Simulation summary

Within WC, Ta2WB6 in R-3m (remark: doubtful: the cell and its end members may not have kept one structure) is found to have an energy relative to the composition-weighted average of TaB2 and WB2 in their P6/mmm forms of 5.743 meV per atom.